crystal  case  functional  remark  result
H interstitial near the Al2SiO5/GaN(0001) interface  1.8 Å inside GaN from interface 1, where its (0001) Ga face meets Al2SiO5, bonds to 1 N in charge state +1 and to 1 Ga in charge state -1  r2SCAN  one site in one model; one charge is only metastable; the H stays a proton, with its electrons on the stack's own atoms; the same calculation in HSE06 missed its lab check  ε(+1/0) − E_VBM, GaN 2.62 eV
reactant complex of the gas-phase ligand exchange Ru(acac)2(CO)2 + AlH3 → RuH(acac)(CO)2 + AlH2(acac)  singlet; acac: acetylacetonate  ωB97X-D3(BJ)  -  Al-O internuclear distance for the bond formed in going from reactants to products 1.95 Å; aluminum-oxygen bond order from Mayer analysis for the bond that the reaction forms 0.45
amorphous InGaZnO4 slab bearing 6.9 OH per square nanometer of surface  band of the bend of OH bonded to Ga and In (the 3rd highest in wavenumber of 4 such; 2 modes per cell) at the reacting site before the step O-H* + O-AlCl2* → (O)2AlCl* + HCl (earlier: AlCl3 monomer binds at O-H and loses Cl as HCl), simulation cell of 1.2 nm²  rev-vdW-DF2  such values missed their lab check in r2SCAN+rVV10; one small patch, and a learned potential made the glass; other bonds also changed, which the equation doesn't show  intensity-weighted average harmonic wavenumber 836 cm⁻¹
unsaturated bond on a Ge atom bonded to three other Ge atoms, close to the interface of HfO2 on Ge(001)  0.7 Å into the Ge from interface 2, the lower (001) face of Ge against HfO2, total charge -1, reaction: Ge-H + H in a bond of the channel → bare Ge + H2  HISS  one path at one site in one model; the bonds that change differ from those named; not checked against measurements  energy of the initial state relative to the neutral dangling bond alone, H2 in the gas and an electron at the conduction edge of Ge 0.02 eV; energy of the transition state relative to the neutral dangling bond alone, H2 in the gas and an electron at the conduction edge of Ge 1.03 eV; energy of the final state relative to the neutral dangling bond alone, H2 in the gas and an electron at the conduction edge of Ge -0.71 eV